Simulation summary

| compound | space group | system | theory | remark | E$_{b}$ of interstitial F to the vacancy (no ZPE, E$_{b}$ > 0 for attraction) [eV] | vacancy trap binding energy for the fluorine interstitial (attraction positive, r2SCAN ZPVE included) [eV] |
|---|---|---|---|---|---|---|
| VC | Fm$\bar{3}$m, cubic | one F atom captured by the C monovacancy, F with 6 V and 12 C neighbors | r2SCAN+rVV10 on rescaled r2SCAN geometries | not checked against measurements; run without spin, though r2SCAN would give the crystal moments | 2.82 | 2.83 |
| TiC | Fm$\bar{3}$m, cubic | one F atom captured by the Ti monovacancy, 5 Ti and 2 C around the F atom, C of the host moved out of lattice position | PBEsol on rescaled r2SCAN geometries | not checked against measurements; the lone vacancy reconstructs, with host C displaced off the lattice sites | 3.51 | 3.51 |